First-principles data

| formula | symmetry | method | remark | result |
|---|---|---|---|---|
| RuIr2 | Immm | TM | - | computed energy gap 0.00 eV |
| SrCaMg$_{2}$Zn$_{2}$Ge$_{4}$ | C222, orthorhombic | r²SCAN | - | N(E) within ~0.4 eV of E$_{F}$ 0.292 states/eV per atom |
| Ti$_{2}$Cl$_{3}$I$_{3}$ | Amm2, orthorhombic | r2SCAN+D3(BJ) | doubtful: the cell's symmetry or starting geometry may have kept it from a lower structure | a-axis lattice constant 5.999 Å; cell length b 11.77 Å; cell parameter along the c axis 6.981 Å |
| MgHg$_{2}$Zn$_{2}$Te$_{5}$ | I$\bar{4}$m2, tetragonal | HSE06 | - | computed energy gap 1.12 eV |